Calculated properties

Q: What does PBEsol (partly with r2SCAN force constants) + T-matrix and Boltzmann transport give for Pb$_\text{C}$ in β-silicon carbide (q = +3, S = 3/2, without phonon–carrier scattering, n$_{def}$ = 1×10²⁰ cm⁻³) (remark: the same calculation in r2SCAN missed its lab check on dopants that give free carriers; the defect's scattering is probably a little low; leaves out scattering by the defect's spin or reorientation; from a small supercell, whose images affect the defect strongly)?
A: The lattice thermal conductivity at room temperature with defect scattering from force-constant changes only is 227 W m-1 K-1.